Computed values

At the r2SCAN meta-GGA level, melt-quenched amorphous In0.31Sn0.31Si0.28Mg0.1O1.75 (remark: a learned potential made the glass) shows an ε_s of 12.177. According to r2SCAN meta-GGA, amorphous Nb71Ga19Ta10 oxide (remark: a learned potential made the glass) has an ε_s of 21.707. At the r2SCAN meta-GGA level, melt-quenched amorphous Ti0.79Ta0.21O2.1 (remark: a learned potential made the glass) shows an ε_s of 29.989. At the r2SCAN meta-GGA level, melt-quenched amorphous Al0.62Y0.15Zr0.13La0.1O1.56 (remark: a learned potential made the glass) shows an ε_s of 12.988. According to r2SCAN meta-GGA, melt-quenched amorphous S0.68As0.15Te0.09Ge0.08 (remark: a learned potential made the glass) has an ε_s of 8.802. According to r2SCAN meta-GGA, amorphous Zr76La16Hf8 oxide (remark: a learned potential made the glass) has an ε_s of 23.735. According to r2SCAN meta-GGA, melt-quenched amorphous B0.47Si0.31Ge0.22O1.76 (remark: a learned potential made the glass) has an ε_s of 3.871. At the r2SCAN meta-GGA level, amorphous In64Sn36 oxide (remark: a learned potential made the glass) shows an ε_s of 15.025.